compound; space group; method; average of the 5 shortest interatomic distances from the Sr site [Å]
SrSn3O4; Cm; rev-vdW-DF2; 2.493